DFT results

## bare silicon (100) surface with p(2×2) buckled dimers, reaction AlMe2Cl → AlMeCl* + Me* (dissociative adsorption), computational cell spanning 1.18 nm^2
r²SCAN+rVV10 results
length of the new aluminum–silicon bond in the reaction product: 2.42 Å
length of the new carbon–silicon bond in the reaction product: 1.89 Å